Q: What does r2SCAN+rVV10 with HSE06 band edges give for RuAl(110) on CdF2(111) (fluorite structure)?
A: The Ec − EF at the interface is 0.35 eV.

Task: estimate the r2SCAN+rVV10 with HSE06 band edges result for Ti₂GaC(0001) [P6₃/mmc] on a Ta₂O₅(110) [C2/c] substrate (remark: this method failed a lab check: a barrier's change between two metals on one substrate).
Answer: Ec − EF at the interface 0.53 eV and EF − Ev at the interface 4.16 eV

Q: What does r2SCAN+rVV10 with HSE06 band edges give for a V(110) contact to ML InSe (remark: the sheet didn't stay whole; this method failed a lab check: a barrier's change between two contacts, against spectra)?
A: The Ec − EF at the interface is 0.832 eV and the EF − Ev at the interface is 1.58 eV.

Task: estimate the r2SCAN+rVV10 with HSE06 band edges result for Pt(100) [Fm3̄m] on a SrZnF₄(001) [I4₁/a] substrate (remark: this method failed a lab check: a barrier's change between two metals on one substrate).
Answer: Ec − EF at the interface 2.66 eV and EF − Ev at the interface 5.00 eV